rhombohedral cesium sodium arsenide CsNa2As (R3m) was studied in GGA-PBEsol, where its lowest zone-center optical phonon frequency (negative if imaginary) equals 40.66 1/cm.

monoclinic ordered MgSiP1.5As0.5 (C2) was studied in r²SCAN, where its shear sound speed (polycrystalline) equals 3.729 km/s and its ΘD (elastic) equals 446.3 K.

TiZnIn2 (P4/mmm) was studied in r²SCAN, where its density of states within about 0.2 eV of the Fermi energy equals 0.309 states/eV per atom, its Fermi velocity averaged over the Fermi surface equals 6.413 10⁵ m/s, its ħω_p (directional average) equals 4.586 eV, its intraband plasma frequency ωp (E ∥ ab) equals 4.548 eV, its ħω_p,c equals 4.660 eV and its directionally averaged resistivity–mean free path product equals 17.14 10⁻¹⁶ Ω m².

cubic intermetallic PtIrCu2 (Fm-3m) was studied in MACE-MPA-0 (machine-learned potential), where its cell volume per atom equals 13.4 Å³ per atom.

InGa2Zn (Pmmm) was studied in optB88-vdW, where its density of states within about 0.2 eV of the Fermi energy equals 0.372 states/eV per atom and its Fermi velocity averaged over the Fermi surface equals 9.973 10⁵ m/s.

monoclinic strontium lead sulfide Sr2PbS4 (P21/m) was studied in HSE06, where its conduction-band effective mass equals 0.47 m₀.

Nb2Ga5Pd (C222) was studied in MACE-MPA-0 (machine-learned potential), where its heat of formation equals -0.36 eV/atom.

Within r²SCAN, tetragonal calcium tin sulfide CaSnS2 (P4/mmm) (ε_biax = -1.5% in the (001) plane) is found to have an a of 4.012 Å, a unit-cell edge length c of 5.781 Å, a crystal density of 3.978 g/cm^3, a mean distance to the closest neighbouring atom of 2.837 Å, a minimum distance from S to its nearest neighbors of 2.837 Å and a longest S bond length in the first coordination shell of 2.890 Å.